{"compound": "lone Mn atom on a free-standing graphene membrane with a divacancy, 4 of its perimeter carbon atoms being replaced by N", "method": "RPBE on r2SCAN+rVV10 geometries", "remark": "the same calculation in r2SCAN+rVV10 missed its lab check", "binding energy (at its deepest site, against the free atom, positive if bound) [eV]": 5.72, "energy relative to an adatom on the pristine sheet (at its deepest site) [eV]": -5.96}
{"compound": "amorphous Al2O3 with 7.2 OH per 100 Å² of surface", "system": "reaction O-[C4H12NSi]* + AlMe2(OiPr) → O-AlMe(OiPr)* + [C4H12NSi]Me (AlMe2(OiPr) = isopropoxodimethylaluminium) at a full inhibitor layer of bis(dimethylamino)dimethylsilane (bound by SiMe2(NMe2)2 + H* → SiC4H12N* + C2H7N; 1.8 per nm²), less one molecule per cell,, 1.11 nm² of surface per supercell", "method": "r2SCAN+rVV10", "remark": "not checked against measurements; from a constrained structure, not a true saddle; one patch of a glass that a learned potential made; other bonds change too; the slab has a lower form", "transition-state energy (relative to the separated reactants) [eV]": -0.80, "activation barrier (from the adsorbed state) [eV]": 1.71}
{"compound": "polar orthorhombic (Pca21) Hf0.5Zr0.5O2 with Pb on 3.12% of the cation sites and compensating vacancies on 1.56% of the O sites", "system": "stress-free, one quasi-random Zr16Hf15PbO63 cell, lowest unconstrained path found for polarization reversal in 32 formula units", "method": "HSE06 on r2SCAN+rVV10 geometries", "remark": "not checked against measurements; the saddle is unconfirmed", "switching barrier [meV per formula unit]": 45.1}
{"compound": "Ru(0001)-(1×1)-H with H in fcc sites", "system": "reaction HfCl4 → HfCl3* + Cl*, 1.01 nm² of surface per supercell", "method": "r2SCAN+rVV10", "remark": "this method missed its lab check on barriers", "activation barrier (from the adsorbed state) [eV]": 0.93, "transition-state energy (relative to the separated reactants) [eV]": 0.43}